DFT results

r2SCAN+rVV10 run on Au₃FrSe₂ in P-3m1 finished: VB1–VB2 splitting = 0.00 eV
r2SCAN+rVV10 run on Ga₂CuAsTe₂ in I-4m2 finished: VB1–VB2 splitting = 0.00 eV